Calculated properties

Tris(cyclopentadienyl)lanthanum adsorbed on a full inhibitor layer of butanethiol (bound by BuSH + OH* → C4H9S* + H2O; 3.3 per nm²) on amorphous HfO2 with 6.7 OH per nm² (1.19 nm² cell) was studied in r²SCAN+rVV10 (remark: one patch of a glass that a learned potential made), where its nearest-neighbour distance from the molecule's La to inhibitor S equals 3.12 Å, its elevation of the precursor's La above the highest non-hydrogen atom of the undisturbed layer equals -0.1 Å and its sum of the Bader net atomic charges over the adsorbed molecule equals -0.03 e.

The reaction N-H* + HfCp(NMe2)3 → N-Hf(C5H5)(NMe2)2* + HNMe2 (HfCp(NMe2)3 = (cyclopentadienyl)tris(dimethylamido)hafnium) on NH2-covered SiO2(101) in the α-cristobalite phase with an areal density of 4.9 NH2/nm² (1.63 nm² periodic slab, gas held at 10 Pa) was studied in transition-state theory on HSE06-D3(BJ)//r²SCAN+rVV10 (remark: r2SCAN+rVV10 missed its lab check on sticking probabilities; the slab has a lower form; the surface is metastable, as it has a lower form), where its Arrhenius activation energy at 250 °C, relative to the adsorbed state equals 0.48 eV, its log10 of the rate constant from the adsorbed state in s⁻¹ at 250 °C equals 6.2, its log10 of the backward rate constant (s⁻¹) at 250 °C equals 9.4 and its log10 of the reactive sticking coefficient at 250 °C equals -4.6.